First-principles data

Ga on Al's site next to S on N's site in wurtzite AlN (P63mc) (charge -1, atom: S with 3 Al at 2.21 to 2.24 Å and 1 Ga at 2.44 Å, part of the defect) was studied in HSE06 ΔSCF on r2SCAN geometries (remark: such values missed their lab check, which had only other elements), where its ΔEB(S 2p) relative to S_N (q = +1) equals -1.21 eV.